First-principles data

We ran r2SCAN+rVV10//rev-vdW-DF2 on Ru(C6H6)(chd)* → Ru(cyclo[CCHCHCHCHCH])(chd)* + H* on Ru(0001) with 7.5 CO/nm² preadsorbed (1.59 nm² cell, chd: 1,3-cyclohexadiene) (remark: the same calculation in rev-vdW-DF2 missed its lab check on clean surfaces' barriers; the clean surface's cell may differ in width) and found that its ETS(covered) − ETS(clean), both relative to the gas phase is 0.24 eV.